Computed values

Formula & Symmetry & System & Theory & Remark & Result \\
\hline
gas-phase reaction [Zn(SiH3)2]2 → 2 Zn(SiH3)2 & - & - & a collision-limit estimate on CCSD(T)//PBE0-D3(BJ) & not checked against measurements; at the collision or kT/h limit & log10 of an upper bound on the high-pressure rate constant in s⁻¹ (300 °C) 13.1 \\
Ga on Si's site near the interface of pseudomorphic Si0.75Ge0.25 on Si(001) & - & d = 2.1 Å from interface 1 into Si$_{0.75}$Ge$_{0.25}$, NN: 4 Si & r²SCAN & one site in one model; shallow levels aren't counted & stable charge across the gap of Si0.75Ge0.25 -1 e \\
SiH$_{3}$N(CH$_{3}$)$_{2}$* dissociation to N(CH$_{3}$)$_{2}$* and SiH$_{3}$* on the Si-terminated NiSi$_{2}$(111) surface at a precoverage of 8.7 Cl nm⁻² & - & supercell area of 1.15 nm² & harmonic transition-state theory on rev-vdW-DF2 & this method missed its lab check on clean surfaces' barriers; the surface itself rearranges; may be too fast, as any rise to the separated fragments isn't counted & log10 of the forward rate constant in s⁻¹ (200 °C) -23.3; log10 of the forward rate constant in s⁻¹ (300 °C) -17.5; log10 of the forward rate constant in s⁻¹ (400 °C) -13.5; log10 of the reaction probability per collision from the gas (300 °C, if the layer doesn't block it) -30.7 \\
beta-Ga2O3 & C2/m & S on O's site, threefold (two octahedral Ga neighbors) O site, charge +2, S relaxed off the site & r²SCAN & - & on-site force constant of S (softest direction) 10.3 eV/Å²; on-site force constant of S (intermediate direction) 19.8 eV/Å²; on-site force constant of S (stiffest direction) 24.5 eV/Å² \\
(101) face of α-cristobalite (SiO$_{2}$) bearing 4.9 single silanols (≡Si–OH) per square nanometre & - & reaction In-O-H* + SiH3(NiPr2) → In-O-SiH3* + HNiPr2 (next cycle's ligand exchange; following O-H* + InMe3 → O-InMe2* + CH4 and then O-InMe2* + H2O → O-InMe(OH)* + CH4 and then O-InMe(OH)* + H2O → O-In(OH)2* + CH4; the grafted In is bonded to one O and one OH of the surface), cell area 1.63 nm² & transition-state theory on HSE06-D3(BJ)//r²SCAN+rVV10 with a ωB97M-V cluster correction & r2SCAN+rVV10 missed its lab check on barriers; a barrierless path may exist; a lower path may exist; the starting surface has a lower form & log10 of the rate constant of crossing the barrier in s⁻¹ (from the adsorbed state, 100 °C) 11.5; log10 of the rate constant of crossing the barrier in s⁻¹ (from the adsorbed state, 200 °C) 11.7; log10 of the rate constant of crossing the barrier in s⁻¹ (from the adsorbed state, 300 °C) 11.8; log10 of the rate constant of crossing the barrier in s⁻¹ (from the adsorbed state, 400 °C) 12.0 \\
initially bare monoclinic HfO2(-111), after adding 10.7 HF per nm² & - & one impact of a neutral 50 eV Ar atom, impacting along the normal, with in-plane distances of 1.26 Å from H (0.3 Å below the surface top) and 1.79 Å from F (0.2 Å below the surface top), at 0 K & RPBE on r²SCAN geometries & not checked against measurements; a longer run might end differently; one trajectory, not a mean & lasting energy change (of the relaxed slab and whatever left it, at rest, over the untouched slab and the free projectile) 0.48 eV \\
Ge(111) capped by a monolayer of H, one on each topmost Ge & - & etch step (*Ge)3GeBr + Br2(g) → (*Ge)2GeBr2 + *GeBr (Br2 breaking the Ge-Ge back bond), 1.25 nm² supercell & RPBE//r²SCAN+rVV10 & not checked against measurements; a ligand bridges two atoms, which the equation doesn't show; other bonds change too & reaction energy (from the separated reactants to the product) 0.83 eV \\
reaction Mo(CH2CHCH2)Cp(CO)2* + O* → Mo(cyclo[CCHCHCHCH])(CH2CHCH2)(CO)2* + OH* on Mo(110) precovered with 9.1 O per nm² & - & supercell area of 1.75 nm² & harmonic transition-state theory on r²SCAN+rVV10//rev-vdW-DF2 & the same calculation in rev-vdW-DF2 missed its lab check on clean surfaces' barriers; may be too fast, as any rise to the separated fragments isn't counted & log10 of the forward rate constant in s⁻¹ (200 °C, per site at unit coverages) -7.1; log10 of the forward rate constant in s⁻¹ (300 °C, per site at unit coverages) -3.8; log10 of the forward rate constant in s⁻¹ (400 °C, per site at unit coverages) -1.5 \\